We ran DD-RSH-CAM on Pt at the Mo position in 2H-MoSe₂ (remark: spin-orbit coupling matters here, and is left out; less sure for a partly filled d or f shell; a charge may not be stable) and found that its double acceptor level (-/2-) above E_v is 1.18 eV and its double acceptor level (-/2-) below E_c is 0.20 eV.
We ran r2SCAN-D4//ωB97X-D3(BJ) on the product complex of the gas-phase abstraction WO2Cl2 + SiCl3 → WO2Cl + SiCl4 (doublet) (remark: not checked against measurements; strong spin-orbit coupling is left out) and found that its H(298 K) − ΣH(free reactants, 298 K) is -2.9 kJ/mol.